Simulation summary

formula & case & method & remark & binding energy versus interstitial F 4.0 Å into amorphous HfO$_{2}$, positive if bound, p-type limit with E$_{F}$ at the a-InGa$_{3}$Zn$_{2}$O$_{8}$ VBM [eV] \\
\hline
an O vacancy with added F near the interface of amorphous HfO2 on amorphous InGa3Zn2O8 & 5.8 Å into the amorphous HfO2 from interface 1 & DFT (r2SCAN) & one site in one model; a lower structure may be missing; not checked against measurements & 1.33 \\